Computed values

formula; space group; system; theory; remark; result
Ba₄Pd₂Ge; I4̄2d, #122; (211) surface plane; r2SCAN; -; surface energy per unit area 0.49 J/m2
LuHf₂B₂N₂; R3̄m, #166; spin-orbit: if heavy; Ziman's formula (on r2SCAN's electron-phonon coupling, with PBEsol's spin-orbit correction); -; phonon-limited TCR at room temperature (r2SCAN, including any SOC correction) 0.470 % per K
Cs₂NaAs₃O₉; P2₁/c, #14; -; r2SCAN; -; B0 26 GPa
infinite-layer SrFeO₂; -; temperature: 300; r2SCAN+U; without scattering by spins; "lattice thermal conductivity along the most conductive direction at room temperature (BTE, r2SCAN+U) 8.78 W/m-K; directionally averaged isotopically pure lattice thermal conductivity κ_lat at room temperature from the Boltzmann transport equation with r²SCAN+U 7.50 W/m-K; BTE-calculated LTC along the a axis at room temperature using r2SCAN+U 8.78 W/m-K; lattice contribution to the thermal conductivity along b at room temperature (Peierls–Boltzmann equation, r2SCAN with a Hubbard U correction) 8.78 W/m-K; c-axis lattice thermal conductivity at room temperature from the Boltzmann transport equation with r2SCAN+U 4.87 W/m-K"
AgSe; R3̄m, #166; -; HSE06; -; calculated energy band gap 0.00 eV
Ti3O; R-3c; -; r2SCAN; -; B0 164 GPa
SrLa₂Nb₂WO₁₂; P2₁/c, #14; -; r2SCAN; -; "ρ 5.98 g/cm^3; energy above the convex hull of competing phases 13 meV/atom; cohesion energy 6.82 eV/atom"
Na2PbNiO4; C2/c; temperature: 300; Boltzmann equation in r2SCAN+U; without scattering by spins; "κl,avg at room temperature from r²SCAN+U 3.81 W/m-K; lattice thermal conductivity along the least conductive direction at room temperature (BTE, r2SCAN+U) 3.65 W/m-K; ratio of maximum to minimum directional lattice thermal conductivity at room temperature from the Boltzmann transport equation with r2SCAN+U 1.12"
LiCoPd2; P-6m2; double counting: fixed, bands: r2scan, kelvin: 600; r2SCAN+DMFT at 600 K with a fixed double counting; -; "sensitivity of the electrical resistivity to a factor-of-ten decrease in the assumed scattering rate 24 %; S²σ (paramagnetic, DMFT, T = 600 K) 6.8 μW/(cm K²); electronic thermal conductivity κe in the paramagnetic state at 600 K from DMFT 22.6 W/m-K"
BiHg₂TaO₃F₃; Pc, #7; -; r2SCAN+rVV10; -; magnetic moment per atom 0.00 Bohr magnetons per atom
CdGeTe₃; R3m, #160; -; r2SCAN+D4; -; ΔHf -0.09 eV/atom
GaAsHI; P3m1, #156; -; DD-r2SCANH with spin-orbit coupling; -; calculated energy band gap 1.05 eV